HSE06 gives the (001) surface of TaNb2 [I4/mmm] (14.8 Å film) (remark: doubtful: it includes the strain energy of another functional's geometry) a surface energy of 2.41 J/m2.
PBEsol gives a (111) film of WMo (about 7 Å thick, with Ru for the outermost W) a calculated band gap of 0.00 eV.
PBEsol+D3(BJ) predicts that the (001) surface plane of monazite-type strontium selenate (film 3.5 angstroms in thickness) has an ionization energy of 7.09 eV.
rVV10 predicts that substitutional Br on the Se site in ordered Sb2SSe0.5Te1.5 [P1, triclinic] (on 1 of 4 sublattice sites) (remark: doubtful) has a substitution energy of -0.54 eV.